Within HSE06, rhombohedral Ni2Cu2Al3(11-20) in No. 160 (5.4 Å film) is found to have a work function of 4.3 eV.
Within r2SCAN+SOC, a sheet of WSnS2Se2 in Cm (1 layer) (remark: doubtful: it includes the strain energy of another functional's geometry) is found to have an energy of formation of -0.3 eV per atom.
Within r2SCAN+SOC, a neutral native selenium interstitial (Se_i) in monoclinic ordered TaWS1.5Se2.5 in No. 6 (24-atom cell) (remark: doubtful: the cells may differ in a second way, such as a distortion that only some of them made, so their differences needn't come from the stated change) is found to have a density of states within about 0.4 eV of the Fermi level of 0.293 states/eV per atom.
Within SOGGA, tin at the vanadium position (Sn_V) in orthorhombic Rb2CuVS4 in No. 70 (1 in 4) is found to have a net spin moment of the cell of 0.960 μB and a largest spin moment on one atom of 0.146 μB.
CoGa2 in Fddd was studied in PBEsol, where its elastic Debye temperature equals 346.0 K.
The (100) surface of HfNi8 in I4/mmm (7.6 Å film) was studied in HISS, where its net moment equals 0.6 μB per atom.
Within HSE12s, tetragonal MnAg3S4 in No. 121 is found to have a net moment of 0.2 μB per atom.
Within vdW-DF3-opt1, an ultrathin sheet of rhombohedral Na2TcI6 in No. 148 (1 layer) is found to have a work function of 5.8 eV.
Within AM05, rhombohedral Ca2AsI(11-20) in No. 166 (8.7 Å film) (remark: doubtful: it includes the strain energy of another functional's geometry) is found to have a surface energy of 0.7 J/m².
cubic MgRh4Se8 in No. 216 was studied in PBEsol, where its lowest optical phonon at the zone centre (negative if imaginary) equals 66.75 cm⁻¹.
Within LDA, tetragonal IrRhNi2(100) in No. 119 (3.6 Å film) (remark: doubtful: it includes the strain energy of another functional's geometry) is found to have a surface energy of 3.2 J/m².
Germanium at the antimony position (GeSb) in trigonal RaSb2O6 in No. 162 (1 in 12) was studied in PBEsol (remark: doubtful: the cell isn't fully relaxed), where its computed widest gap near the Fermi level equals 2.800 eV and its computed gap between filled and empty levels equals 0.000 eV.
Within r2SCAN, a neutral vacancy on the selenium sublattice (VSe) (site 1 of 2) in monoclinic CaMg5Se6 in No. 12 (36-atom cell) is found to have a mean outward shift of the defect site's first shell of neighbours of -0.088 Å and a largest shift of a host atom of 0.199 Å.
A neutral vacancy on the germanium sublattice (VGe) in monoclinic CuCrGeS4 in No. 12 (28-atom cell) was studied in PBEsol+U (remark: doubtful: the moment doesn't fit the electron count, so bands are partly filled on this k-mesh), where its computed gap between filled and empty levels equals 0.000 eV.
tetragonal Sc8FeRu3Pd4 in No. 139 was studied in SevenNet-0 (machine-learned potential), where its transverse speed of sound in a polycrystal equals 1.560 km/s and its elastic Debye temperature equals 205.0 K.
Within r2SCAN+D3(BJ)-ATM, the (010) surface of Ca3Mg2In3 in Immm (4.9 Å film) (remark: doubtful: it includes the strain energy of another functional's geometry) is found to have a surface energy of 0.6 J/m².